aluminum antimonide (AlSb) [F-43m], Zn interstitial at the Al-core 30° Shockley partial dislocation, Burgers vector 1/6⟨112⟩, line along ⟨110⟩, glide plane (111), core structure: glide set, with its core atoms paired along the line, one defect per 17.5 Å of line by DFT-r2SCAN => nearest-neighbor distance of Zn at the dislocation core, charge state 0 2.84 Å, Löwdin Q(Zn), core site, charge state 0 0.69 e, distance of the lowest-energy site from the dislocation core centre, charge state 0 1.6 Å, excess Voronoi volume of its most stable site in the clean dislocation core, for charge state 0 5.2 %